Formula, System, Theory, Remark, Transition level above valence band of Si (+1/0) [eV], Transition level below conduction band of Si (+1/0) [eV], Transition level above valence band of amorphous SiO2 (+1/0) [eV], Transition level below conduction band of amorphous SiO2 (+1/0) [eV]
H interstitial near the SiO2–Si(110) interface, "on the a-SiO2 side, 3.0 Å from interface 2, bonds: 1 O at charge +1, 1 Si at charge -1", HSE06 hybrid DFT, "one site in one model; one charge is only metastable; its rebonding leaves an atom further out short of a bond; the H stays a proton, with its electrons on the stack's own atoms; this method missed its lab check", 1.49, -0.36, 5.08, 2.39